| Crystal | Case | Method | Remark | Bader charge on Mo in the ground state [e] | Bader atomic charge q(Mo) in the core-hole final state, hole charge counted [e] |
|---|---|---|---|---|---|
| bare Mo(110) | surface Mo atom (bonded to 10 Mo, and to 2 Si of the adsorbate; 0.2 Å above the adsorbate-free surface's top heavy atom) beside the adsorbed product of the step Si2H6 → SiH3* + SiH3*, coverage 0.89 per nm² | r2SCAN on r2SCAN+rVV10 geometries | the product may have lower forms | 0.18 | -0.35 |